LAK on r2SCAN geometries run on a-GaZnO (Ga:Zn = 5:1), O atom (bonded to 4 Ga; 2.76 Å from the defect) at interstitial H (charge +1; as a hydroxyl; nearest metals Ga at 2.3 Å, Ga at 2.4 Å, Ga at 2.5 Å, Ga at 2.6 Å and Ga at 3.4 Å) (remark: such values missed their lab check; a learned potential made the glass; includes a lasting rearrangement of the glass) finished: C_Q(¹⁷O) = 1.89 MHz
HSE run on C_Hf near the a-HfO₂/a-InGaZn₄O₇ interface, 1.2 Å deep in the a-HfO₂ layer measured from interface 1, bonded to 5 O (remark: one site in one model; a metastable level; includes a wider rearrangement of the stack; involves a charge at which the stack's own anions bond to each other; this method missed its lab check) finished: (+2/+1) charge transition level above the VBM of amorphous InGaZn₄O₇ = 2.29 eV, E_CBM(a-InGaZn₄O₇) − ε(+2/+1) = 0.19 eV, (+2/+1) charge transition level above the VBM of amorphous HfO₂ = 2.02 eV, E_CBM(a-HfO₂) − ε(+2/+1) = 3.53 eV
HSE06-D3(BJ)//r2SCAN+rVV10 run on bare GaAs(110) slab, etch step *Ga + *AsH2 + HCl(g) → *Ga-Cl + AsH3(g) (HCl turning AsH2 into AsH3; once the site has reacted with 2 HCl), simulation box with 1.35 nm² in-plane area (remark: not checked against measurements; a lower path may exist) finished: forward barrier from the adsorbed state = 0.87 eV, barrier height relative to the separated reactants = 0.32 eV, activation energy of the reverse reaction starting from the adsorbed products = 0.50 eV
r2SCAN on r2SCAN+rVV10 geometries run on clean (0001) surface of β-Si₃N₄, C atom (in CH3; bonded to 3 H, and to Si of the surface) of reacted SiMe3(NHSiMe3) (split into C5H16NSi2 (on N and Si) and CH3 (on Si)), at a coverage of 0.67/nm² (remark: the surface is metastable, as it has a lower form; other products may be lower) finished: net Bader charge of the carbon atom in the ground state = -0.83 e, final-state Bader charge of C, including the core-hole charge = -1.47 e, number of electrons gained by the adsorbate on core-hole formation from Bader analysis, which overestimates the charge transfer = 0.25
r2SCAN+rVV10 run on initially clean ZrN(100) with 7.2 nm⁻² of N replaced, each by 3 F, removal of one surface atom as NF3(g), periodic surface cell, 0.84 nm² in area (remark: not checked against measurements; a rebuilt layer, which a real surface needn't reach; an upper bound) finished: energy required for removal at the least strongly held site found, any ligands being taken from the surface = 18.58 eV
DFT-LDA run on cadmium-doped ZnO, hexagonal BN-like polymorph with planarity enforced, 8.33% cation-site doping, film constrained in plane to the (0001) net of the wurtzite phase, equibiaxial strain +1%, alloy modeled by one Zn₄₄Cd₄O₄₈ SQS (remark: not checked against measurements) finished: lattice constant a = 3.250 Å, lattice constant c = 4.769 Å
PBEsol on HSE06 geometries run on baddeleyite-type HfO₂, Nb_Hf–Oᵢ pair, charge -2, spin 1/2, about C1 symmetry, nucleus: Nb with 8 O at 2.03 to 2.37 Å, part of the defect and with the most spin finished: net spin within the atom's Voronoi cell = 0.705 electrons
rev-vdW-DF2 run on clean Ir(111), ordered monolayer of the carboxylic acid C9H18O2 (R-COOH → RCOO* + ½ H2, R = octyl), 4.49 molecules/nm², 2 per cell (remark: not checked against measurements; a thicker slab probably binds a little more strongly) finished: monolayer formation energy per molecule from the uncoated substrate and the vapor (negative values favorable) = -1.35 eV, monolayer formation energy per unit area from the uncoated surface and the gas (negative if favourable) = -6.1 eV/nm²
GGA-PBEsol run on otherwise H-covered Si(110), band of the Si-H stretch of SiH bonded to three Si (mixed with the antisymmetric Ge-H stretch of GeH3 bonded to Ge; 2 modes per cell) at the reacting site after the step Ge2H6(g) → GeH3* + GeH3* (at two bonded surface atoms (bare Ge and bare Ge)), 1.3 nm² cell (remark: the product may have lower forms) finished: intensity-weighted band centre (harmonic) = 2095 1/cm
rev-vdW-DF2 run on clean Pt(111), ordered monolayer of the amine C10H6F17N (R-NH2 → RNH2*, R = 1H,1H,2H,2H-perfluorodecyl), 2.5 molecules/nm², 1 per cell (remark: this kind of calculation missed its lab check) finished: SAM thickness (uncoated surface's top atom to molecules' top atom, H atoms excluded) = 10.6 Å
GGA-PBEsol run on 2×1-reconstructed (100) face of germanium with each row consisting of identically oriented SH–Ge–Ge–H dimers, band of the Mo-O stretch of O bonded to Mo (the lower in wavenumber of 2 such; one mode per cell) at the reacting site after the step S-H* + MoO2Cl2 → S-MoO2Cl* + HCl, computational cell 1.3 nm² in area (remark: not checked against measurements; the product may have lower forms) finished: IR intensity per cell with the field normal to the surface = 15 km/mol
rev-vdW-DF2 run on the reaction Ru(chd)(CO)3* → Ru(cyclo[CH2CHCHCHCHCH])(CO)3* + H* on Ru(10-11), chd: 1,3-cyclohexadiene (remark: this method puts whole depositions too far uphill; an adsorbate's ring lies on the surface, and has nearly left its metal) finished: ΔE_rxn (species adsorbed separately) = -0.83 eV
RPBE//rev-vdW-DF2 run on OH(ad) → H(ad) + O(ad) on the Al-terminated D0₂₃ ZrAl₃(110) slab (remark: not checked against measurements) finished: ΔE_rxn (species adsorbed separately) = -0.28 eV
B3LYP-D4/C-PCM run on the third intermediate in the aqueous cleavage of the Si-N bond of Si(NH2)2(OH)-NH2 (a cluster model of silicon nitride) by F⁻, 3 further explicit waters, etchant at 1 mol/L, associative path; at this point: adduct finished: d(Si–N) for the bond to the leaving group = 1.754 Å, length of the new Si-F bond = 1.722 Å, entering group–reaction centre–leaving group bond angle = 91 °
DD-PBE0 on HSE06 geometries run on beta-Ga2O3 [C2/m], Ca on Ga's site, charge 0, spin 1/2, on the Ga site with 6 O at a mean 2.00 Å, about C1 symmetry, nucleus: Ga with 6 O at 1.93 to 2.08 Å, 3.51 Å from the atom with the most spin (remark: the isotropic part lacks core polarization) finished: ⁶⁹Ga isotropic hyperfine coupling = -6.52 MHz, b(⁶⁹Ga) (axial hf term, A∥ = a + 2b) = 0.42 MHz
r2SCAN+rVV10 run on initially bare Ag(100), after adsorbing 9.0 F per nm², 1.33 nm² cell finished: Bader charge state (average net charge) of newly added F attached to 4 Ag = -0.70 e, r(F-Ag), average bond length for added F atoms bonded to 4 Ag = 2.334 Å
G0W0@ωB97X-D3(BJ)//ωB97X-D3(BJ) run on gaseous imidazole finished: ionisation energy of occupied level 1, counted from the highest, degenerate levels grouped = 9.0 eV, ionisation energy of occupied level 2, counted from the highest, degenerate levels grouped = 10.4 eV, ionisation energy of occupied level 3, counted from the highest, degenerate levels grouped = 10.5 eV, ionisation energy of occupied level 4, counted from the highest, degenerate levels grouped = 14.4 eV, ionisation energy of occupied level 5, counted from the highest, degenerate levels grouped = 14.8 eV, ionisation energy of occupied level 6, counted from the highest, degenerate levels grouped = 15.3 eV
r2SCAN+rVV10 run on near-interface Si dangling bond with three Si back-bonds at HfO₂/Si(001), 0.6 Å into the Si from interface 1, the upper (001) face of Si against HfO2, total charge 0, reaction: Si• + HCl → Si-Cl + H (remark: one path at one site in one model; the bonds that change differ from those named; the released atom ends up bonded, not free; not checked against measurements) finished: energy difference between final and initial states, E_f − Ei = -1.40 eV
PBEsol on rescaled r2SCAN geometries run on NiSi [Pnma], As–O complex, with As substituting for Si and O sitting off-center in the Ni vacancy,, MnP-type lattice, 96-site simulation cell, pair at r = 4.59 Å, nominal site separation 3.48 Å, coordination shells share no host atoms, 3 Si around O (remark: not checked against measurements; may include binding to the vacancy beside O) finished: Eb (positive if bound) = -0.026 eV
ωB97X-V run on the product complex of the gas-phase ligand exchange MoO(CH3)3Cl + Al(CH3)3 → MoO(CH3)4 + Al(CH3)2Cl, singlet finished: r_O–Al (extra reactant–reactant bond) = 1.88 Å, Mayer bond order (MBO) of the additional O–Al bond linking the reactants = 0.59, Σq_Hirshfeld (atoms of reactant 1) = 0.04 e
rev-vdW-DF2 run on reaction Rh(EtCp)(cod)* → Rh(cod)* + (EtCp)* on Rh(111) precovered with 7.6 O per nm², 1.57 nm² cell, cod: 1,5-cyclooctadiene (remark: the layer has a lower arrangement that the search missed; the layer rearranges into a higher form than its reference, and a lower one may exist; the search may have missed a lower arrangement of the layer; the saddle is mainly another motion than the bond's breaking) finished: breaking Rh-C bond distance at the TS = 2.26 Å, imaginary frequency of the transition state (magnitude, rigid slab) = 47 1/cm, net Bader charge of the adsorbate at the transition state = 0.46 e, zero-point vibrational energy correction to the forward reaction barrier = -0.07 eV
ωB97X-D3(BJ) run on Ni(CH₃)Cl···Ga(CH₃)₂Cl product complex formed by gas-phase ligand exchange between NiCl₂ and Ga(CH₃)₃, triplet state finished: d(Ga–Cl) for the bond formed by the reaction = 2.38 Å, Ga–Cl Mayer BO (bond made in the reaction) = 0.49
GGA-PBEsol run on clean Cu(111), band of the symmetric C-H stretch of CH2 bonded to C and S (one mode per cell) at the reacting site after the step EtSH → SEt* + H* (EtSH dissociates at a bond to H), computational cell 0.9 nm² in area (remark: not checked against measurements; the product may have lower forms) finished: IR intensity per cell with the field normal to the surface = 0.1 km/mol
transition-state theory on HSE06-D3(BJ)//r2SCAN+rVV10 with a ωB97M-V cluster correction run on α-cristobalite SiO2(101) with 4.9 single silanols per nm², reaction O-As(NMe2)2* + H2O → O-As(NMe2)(OH)* + HNMe2 (co-reactant's ligand exchange; following O-H* + As(NMe2)3 → O-As(NMe2)2* + HNMe2; the grafted As is bonded to one O of the surface), 1.63 nm² cell (remark: r2SCAN+rVV10 missed its lab check on barriers) finished: common logarithm of the reaction rate in s⁻¹ per open site under 1 Torr of reactant gas at 100 °C = -5.2, common logarithm of the reaction rate in s⁻¹ per open site under 1 Torr of reactant gas at 200 °C = -3.7, common logarithm of the reaction rate in s⁻¹ per open site under 1 Torr of reactant gas at 300 °C = -2.7, common logarithm of the reaction rate in s⁻¹ per open site under 1 Torr of reactant gas at 400 °C = -2.0, log10(k/s⁻¹) from the adsorbed state at 100 °C = -3.7, log10(k/s⁻¹) from the adsorbed state at 200 °C = -0.3
r2SCAN on HSE06 geometries run on hexagonal La₂O₃ [P-3m1], Si_La–V_La pair, charge -1, spin 1/2, about C1 symmetry, nucleus: La with 7 O at 2.35 to 2.67 Å, 2.49 Å from the atom with the most spin, mean of 2 alike (remark: this charge is never the stable one) finished: net spin within the atom's Voronoi cell = -0.008 electrons
HSE run on Si dangling bond (backed by two Si and one O) with added O near the interface of SiO2 on Si0.75Ge0.25(001) strained to Si, at a depth of 0.8 Å in the Si₀.₇₅Ge₀.₂₅ from interface 2 (remark: one site in one model; the passivant also bonds to other atoms; this method missed its lab check) finished: isotropic HFCC (29Si) of the atom with the largest spin population, charge state 0 = -148.9 MHz
LAK on r2SCAN geometries run on amorphous InGaZnO₄ with a low mass density of 5.53 g cm⁻³, Ga atom (bonded to 4 O; 3.00 Å from the defect) at an O vacancy with one H 2.7 Å away (charge -1; as H on metal; the missing O was bonded to 2 In and 1 Zn; the metals nearest to the vacant site are Zn at 1.7 Å, In at 1.7 Å, In at 2.3 Å, Zn at 3.2 Å and In at 3.3 Å) (remark: such values missed their lab check; a learned potential made the glass; metals trap two of the electrons, and in HSE06 such forms are almost never as stable as charge +1) finished: ⁷¹Ga C_Q = 21.0 MHz
r2SCAN+rVV10 run on clean W(110), surface W atom (bonded to 10 W, and to N of the adsorbate; level with the adsorbate-free surface's top heavy atom; one of 3 alike) beside the adsorbed product of the step NMe2* → NMe* + CH3* (earlier: NMe2 is adsorbed alone), at a coverage of 0.88/nm² (remark: the product may have lower forms) finished: min. W-W bond distance = 2.71 Å, longest W-W bond distance = 3.16 Å, W–N bond length to the adsorbate = 2.11 Å
GGA-PBEsol run on tetragonal (P42/nmc) HfO2 with Y on 6.25% of the cation sites and Mo on 3.12% of the cation sites, stress-free, one quasi-random Hf29Y2MoO64 cell (remark: the same calculation in r2SCAN+rVV10 missed its lab check; the tetragonal cell is distorted, and is tetragonal only on average; the cell is held, and may deform if free; functionals disagree widely) finished: average low-frequency dielectric constant at constant strain = 32.7, minimum principal value of the static relative permittivity tensor at fixed strain = 25.9, ε2^S (static, ε1^S ≤ ε2^S ≤ ε3^S, principal values) = 33.6, largest principal static dielectric constant at fixed strain = 38.6
r2SCAN+rVV10 run on bilayer of GaSe-type Ga2SSe (S-Ga-Ga-Se from the bottom) on SnS2 with its upper layer shifted 5/12 of the cell's long diagonal from AbC CbbC stacking, bottom-to-top lettering, capital letters mark anions, one common strained lattice for all layers, AbC AccA registry at 1/3 (remark: not checked against measurements) finished: energy relative to AbC AccA stacking = 8.51 meV per unit cell, interlayer distance between facing atomic planes = 3.190 Å, change in electrostatic potential from the bottom vacuum to the top vacuum = 247.8 mV
r²SCAN run on GaN, Ca_Ga–F_N pair, ground-state structure at each charge state q (remark: not checked against measurements) finished: lowest diagonal component of the elastic dipole tensor in its principal axes, for charge state -1 and a Fermi level at the valence band edge (positive if it swells the crystal) = 10.4 eV, middle principal elastic dipole moment at charge -1, Fermi level at VBM (sign convention: positive expands the crystal) = 16.6 eV, largest eigenvalue of the defect force-dipole tensor at charge -1, with the Fermi level at the valence band edge (positive when the defect expands the lattice) = 24.9 eV
rev-vdW-DF2 run on Ru(CO)₃* → Ru(CO)₂* + CO* on Al/Ru-terminated RuAl(110) (remark: this method missed its lab check) finished: activation energy from the adsorbed reactant = 0.09 eV